N at the Σ5 (310)[001] symmetric tilt grain boundary in bcc Mo, one solute atom per 0.78 nm² by r2SCAN (remark: not checked against measurements) -> FS segregation energy with the solute in its most stable site on either fracture surface, interstitial site in bulk Mo as zero (negative = bound) -2.83 eV
N at the Mo(110)/Ru(0001) coincidence interface, 1 solute per 1.05 nm², 15:16 surface unit cell match, twist angle 24.7°, Ru strain 3% and 0.9% by r2SCAN (remark: not checked against measurements; an idealized interface, with no sites tried inside the Ru) -> free-surface segregation energy (interstitial, bulk Mo reference, solute on the Mo fracture face, negative = binding) -2.53 eV
B at the Mo(110)/TaN(0001) coincidence interface with Ta-terminated WC-type TaN, Γ = 1/1.05 atoms/nm², 15:14 interface supercell, twisted by 0.4°, TaN lattice strained 1.4% and -0.7% by r2SCAN (remark: not checked against measurements; an idealized interface, with no sites tried inside the TaN; the host has moments that may be an artifact) -> E_FS^seg, bulk Mo interstitial site to TaN fracture surface (negative if bound) -1.96 eV
interfacial O in the Mo(110)/N-TiN(111) coincidence interface (N-terminated TiN), Γ = 1/0.98 atoms/nm², 14:13 interface supercell, twisted by 0.8°, TiN lattice strained 0.2% and -2.7% by r2SCAN (remark: not checked against measurements; an idealized interface, with no sites tried inside the TiN; the fracture surfaces are metastable) -> free-surface segregation energy (interstitial, bulk Mo reference, solute on the Mo fracture face, negative = binding) -4.50 eV